Ca2GaAlO5 (calcium gallium aluminum oxide) (Ima2, no. 46) by hybrid DFT (HSE06) -> volume 11.8 Å3/atom
Pd3AuS4 (P42/m) by DFT (r2SCAN) -> volume 17.9 Å3/atom
Ba4Sc6O13 (Iba2) by DFT (r2SCAN) -> volume 14.9 Å3/atom
As1 Se1 Si2 Zr2 (P4/nmm, no. 129) by DFT (r2SCAN) -> volume 18.4 Å3/atom